{"compound": "ScAgAl2", "space_group": "P4/mmm", "method": "r2SCAN", "resistivity at 300 K of a square wire 8 nm wide in r2SCAN [μΩ cm]": 22.4}
{"compound": "Sc2SeS2", "space_group": "Fdd2", "system": "no spin", "method": "r2SCAN+rVV10", "volume [Å³/atom]": 21.9}